MgRb2Br2Cl2 (space group #139); r2SCAN meta-GGA; calculated smallest valence-to-conduction band gap at the same k-point 5.188 eV
calcium zirconium titanium nitride (Ca2ZrTiN4) (space group #99); r2SCAN meta-GGA; calculated smallest valence-to-conduction band gap at the same k-point 1.420 eV
scandium tungsten nitride (ScWN3) (space group #161), on the lattice of YWN3; DD-RSH-CAM; calculated smallest valence-to-conduction band gap at the same k-point 2.283 eV
NiGeO2 (space group #1); SOGGA11-X (remark: doubtful); calculated smallest valence-to-conduction band gap at the same k-point 4.031 eV
CuAgPb2S2F2 (space group #115); GW (G₀W₀@PBE); calculated smallest valence-to-conduction band gap at the same k-point 1.872 eV; median ħω of optical transitions 4.902 eV
barium magnesium antimonide (Ba2Mg2Sb3) (space group #12); HSE06 hybrid DFT; calculated smallest valence-to-conduction band gap at the same k-point 0.810 eV
C4H4O2 (space group #2), at 2 GPa; DFT-LDA; calculated smallest valence-to-conduction band gap at the same k-point 3.739 eV
monosilane (space group #15); HSE06+D3(BJ); calculated smallest valence-to-conduction band gap at the same k-point 7.733 eV